{"compound": "In2Bi(11-20) surface", "space_group": "P63/mmc", "system": "slab thickness = 8.1 Å", "method": "PW91", "E_vac − E_F [eV]": 3.65}
{"compound": "NbSnSe2Te2", "space_group": "P2/m", "system": "sheet, 2-layer-thick film", "method": "PBE+D3(BJ)", "E_vac − E_F [eV]": 5.14}
{"compound": "PtNiGe2", "space_group": "P21/c", "system": "(010) surface, 8.9 Å film", "method": "PBE", "E_vac − E_F [eV]": 4.75}
{"compound": "TiRuO4", "space_group": "Cmmm", "system": "(010) surface, 13.2 Å film", "method": "HSE06", "remark": "doubtful: this k-mesh is coarse for a metal", "E_vac − E_F [eV]": 6.25}